{"formula": "NbIr7", "sg": "Fm-3m", "case": "neutral Ir vacancy (next to 12 Ir), 32-atom cell, Ir-rich", "xc": "OFR2", "remark": "doubtful: it includes the strain energy of another functional's geometry", "E_f [eV]": 2.01}
{"formula": "Hf3ZrO8", "sg": "Pm", "case": "neutral vacancy on the Zr sublattice, 48-atom supercell, referenced to the pure elements", "xc": "r2SCAN+D3(BJ)", "remark": "doubtful: it includes the strain energy of another functional's geometry", "E_f [eV]": 16.35}
{"formula": "Ga5N2PAs2", "sg": "Cm", "case": "neutral vacancy on the As sublattice (site 2 of 2), 30-atom supercell, referenced to the pure elements", "xc": "DFT-r2SCAN", "E_f [eV]": 1.75}
{"formula": "PbBiO2F", "sg": "P21/m", "case": "neutral vacancy on the O sublattice (next to 1 Bi and 3 Pb), 30-atom supercell, referenced to the pure elements", "xc": "DFT-PBEsol", "E_f [eV]": 3.58}
{"formula": "Sn3PtS8", "sg": "R-3m", "case": "neutral Sn-on-S antisite defect (next to 1 Pt and 2 Sn), 24-atom supercell, referenced to the pure elements", "xc": "rev-vdW-DF2", "E_f [eV]": 1.09}
{"formula": "CaPd4In2Sn", "sg": "R-3m", "case": "neutral Ca-on-In antisite defect, 32-atom supercell, referenced to the pure elements", "xc": "r2SCAN+SOC", "remark": "doubtful: it includes the strain energy of another functional's geometry", "E_f [eV]": -0.25}
{"formula": "TaAgS2", "sg": "P63/mmc", "case": "neutral vacancy on the Ta sublattice, 32-atom supercell, referenced to the pure elements", "xc": "DFT-r2SCAN", "E_f [eV]": 4.58}
{"formula": "Zr3Ta2Ti3Si8", "sg": "Pm", "case": "neutral vacancy on the Ta sublattice (site 2 of 2), 32-atom supercell, referenced to the pure elements", "xc": "r2SCAN-L", "remark": "doubtful: it includes the strain energy of another functional's geometry", "E_f [eV]": 1.83}
{"formula": "SnGeBi2Te5", "sg": "R3m", "case": "neutral vacancy on the Bi sublattice (site 2 of 2), 36-atom supercell, referenced to the pure elements", "xc": "rVV10", "E_f [eV]": 1.68}
{"formula": "Ba2SiS4", "sg": "P21/m", "case": "neutral S-on-Si antisite, 28-atom cell, from the pure elements", "xc": "DFT-PBEsol", "E_f [eV]": 4.08}
{"formula": "Rb3KCu2P2", "sg": "Pm", "case": "neutral vacancy on the Rb sublattice (site 3 of 3), 32-atom supercell, referenced to the pure elements", "xc": "MACE-MPA-0 (machine-learned potential)", "E_f [eV]": 0.16}
{"formula": "Ga6Al2NP7", "sg": "Cm", "case": "neutral native Al interstitial, 48-atom supercell, referenced to the pure elements", "xc": "TM", "remark": "doubtful: it includes the strain energy of another functional's geometry", "E_f [eV]": 3.32}
{"formula": "SrZn2F6", "sg": "P-31m", "case": "neutral vacancy on the Zn sublattice, 27-atom supercell, referenced to the pure elements", "xc": "DFT (LDA)", "remark": "doubtful: it includes the strain energy of another functional's geometry", "E_f [eV]": 8.39}
{"formula": "In8P7Sb", "sg": "R3m", "case": "neutral Sb-on-P antisite (site 2 of 7), 48-atom cell, from the pure elements", "xc": "DFT-r2SCAN", "E_f [eV]": 0.54}
{"formula": "In2GaAl3Sb6", "sg": "Pm", "case": "neutral Ga-on-In antisite defect (site 1 of 2), 24-atom supercell, referenced to the pure elements", "xc": "DFT-HSE06", "remark": "doubtful: it includes the strain energy of another functional's geometry", "E_f [eV]": -0.02}
{"formula": "Cu2Ge", "sg": "P4/nmm", "case": "neutral native Ge interstitial, supercell of 24 atoms, under copper-rich conditions", "xc": "DFT-PBEsol", "remark": "doubtful: the cell, or its vacuum, may be too small for this result", "E_f [eV]": 1.09}
{"formula": "SrAg2Si2", "sg": "I4/mmm", "case": "neutral vacancy on the Si sublattice, 25-atom supercell, referenced to the pure elements", "xc": "DFT-r2SCAN", "E_f [eV]": 1.41}
{"formula": "Sr3YZn4", "sg": "P4/mmm", "case": "neutral Zn vacancy (8-fold site), 32-atom cell, from the pure elements", "xc": "optPBE-vdW", "remark": "doubtful: it includes the strain energy of another functional's geometry", "E_f [eV]": 0.77}
{"formula": "Y4C2Te", "sg": "P21/m", "case": "neutral vacancy on the C sublattice, 28-atom supercell, referenced to the pure elements", "xc": "DFT-r2SCAN", "E_f [eV]": 1.34}
{"formula": "YScIn2N4", "sg": "I4/mmm", "case": "neutral interstitial F atom, 32-atom supercell, referenced to the pure elements", "xc": "DFT-PBEsol", "E_f [eV]": -0.62}
{"formula": "CsGaBr4", "sg": "Pnma", "case": "neutral vacancy on the Br sublattice (site 1 of 3), 24-atom supercell, referenced to the pure elements", "xc": "DFT-PBEsol", "E_f [eV]": 2.61}
{"formula": "Cd3InAlO6", "sg": "R3m", "case": "neutral vacancy on the Cd sublattice (site 1 of 3), 33-atom supercell, referenced to the pure elements", "xc": "r2SCAN+rVV10", "E_f [eV]": 5.54}
{"formula": "RbTlClBr", "sg": "P4/mmm", "case": "neutral vacancy on the Tl sublattice, 32-atom supercell, referenced to the pure elements", "xc": "MS0", "remark": "doubtful: it includes the strain energy of another functional's geometry", "E_f [eV]": 2.19}
{"formula": "Y2RuNi3P4", "sg": "P-4m2", "case": "neutral P vacancy (site 1 of 3), 30-atom cell, from the pure elements", "xc": "DFT-HSE06", "remark": "doubtful: it includes the strain energy of another functional's geometry", "E_f [eV]": 0.60}